DFT results

## MnFe (space group Pm-3m), +3% uniaxial strain along [111]
MEAM (force field) results
energy relative to the unstrained cell: 8.073 meV/atom
uniaxial stress, positive in tension: 6.963 GPa

## PSeS (space group C2/m, monoclinic)
vdW-DF-C09 results
hole mass (harmonic mean over directions): 0.283 m_e

## HfNbSiGe (space group Pmmm)
rSCAN results
calculated band gap: 0.00 eV

## γ-TiH (space group P42/mmc)
PBE results
volume: 10.0 Å³ per atom